Simulation summary

tetragonal hafnium germanate [P4/nbm], (1 0 0)-oriented surface, 7.6 Å film / r²SCAN+D3(BJ)-ATM / ionization energy: 7.83 eV
MgSiO3 post-perovskite [Cmcm], Pb substituting for Si, 1 in 6 / DFT-PBEsol (remark: doubtful) / substitution energy: 7.52 eV
BaPd8P2 [C2/m] / HISS / calculated band gap: 0.00 eV
tetragonal MgHfBi [I4/mmm], point defect Mo$_\text{Hf}$, 1 in 10 / DFT-PBEsol / substitution energy: 1.29 eV
monoclinic VPt$_{4}$S$_{3}$Se$_{7}$ [Cm] / HSE12s / largest spin moment on one atom: 1.950 μB
Hf2Zr3Se4Te6 [Cm] / r²SCAN+D3(BJ) / density of states within about 0.4 eV of the Fermi level: 0.204 states/eV per atom
tetragonal Sc$_{5}$ZrAu$_{4}$ [P4/mmm] / mBEEF (remark: doubtful: it includes the strain energy of another functional's geometry) / formation energy: -0.79 eV/atom
CdF2 [P42/mnm], (110) surface, 14.5 Å film / BEEF-vdW / electron affinity: 5.69 eV; vs experiment: CdF2 (fluorite, Fm-3m): electron affinity 4 eV (single crystal, photoemission yield)
orthorhombic Pd$_{2}$Sn [Pnma], point defect Pb$_\text{Sn}$, 1 in 8 / DFT-PBEsol / density of states within about 0.4 eV of the Fermi level: 0.364 states/eV per atom
rhombohedral Mn$_{3}$Cu$_{3}$Se$_{8}$ [R$\bar{3}$m], point defect Fe$_\text{Cu}$ (4-fold site), 1 in 6 / HISS / net spin moment of the cell: 19 μB / largest spin moment on one atom: 3.919 μB
1T-hafnium disulfide [P$\bar{3}$m1], point defect Er$_\text{Hf}$, 1 in 9 / rVV10 / lattice constant a: 3.707 Å / lattice constant c: 5.755 Å / mean distance from the doped site to its 6 nearest neighbours: 2.690 Å / change in volume per atom: 0.414 %
BaCoRhGe2 [I-4m2], (100) surface, 8.1 Å film / DFT-PBEsol / surface energy: 1.18 J/m2